DFT results

Formula; Symmetry; Method; Result
Ca₂LaY₅Te₈; P4/mmm, #123; r2SCAN+rVV10; "energy width of the hyperbolic regime 0.00 eV; chroma 31; L* value 38; a* (+ red, − green) 26; color coordinate b* -16; minimum plasma energy over polarizations 4.52 eV"
LiCdAl₃P₄; P4̄m2, #115; DFT-HSE06; calculated min. direct gap 1.80 eV
L10 PdZn; P4/mmm; DFT-r2SCAN; "calculated density 10.22 g/cc; decomposition energy (negative if stable) -69 meV atom⁻¹; cohesive energy (E_coh) 3.37 eV atom⁻¹; electronic DOS g(E_F) 0.20 per eV per atom"
Ge₂Te₃; C2, #5; r2SCAN+rVV10; "rigidity modulus 9 GPa; E-modulus 23 GPa"